## Rh6MgSiAs3 (#187)
r2SCAN results
nearest neighbours (Rh–As): 2.41 Å
nearest neighbours (Rh–Si): 2.47 Å
nearest neighbours (Mg–As): 2.95 Å

## RuFeYSi2 (#119)
r2SCAN results
nearest neighbours (Fe–Si): 2.38 Å
nearest neighbours (Ru–Si): 2.38 Å
nearest neighbours (Y–Si): 3.06 Å

## C10H18N2O6 (#4)
r²SCAN+rVV10 results
nearest neighbours (H–N): 1.03 Å
nearest neighbours (H–O): 1.07 Å
nearest neighbours (C–H): 1.08 Å
nearest neighbours (C–O): 1.23 Å

## CaRuZn3 (Cmcm)
r2SCAN results
nearest neighbours (Zn–Zn): 2.49 Å
nearest neighbours (Ru–Ru): 2.55 Å
nearest neighbours (Ca–Zn): 3.04 Å